tetragonal (P42/nmc) HfO2 with Y on 6.25% of the cation sites and compensating vacancies on 1.56% of the O sites, clamped to the polar phase's (001) plane at 0% biaxial strain, in its own lowest orientation, one quasi-random Hf30Y2O63 cell
functional: PBEsol
remark: not checked against measurements; the tetragonal cell is distorted, and is tetragonal only on average
bpc (apc ≤ bpc ≤ cpc): 5.086 Å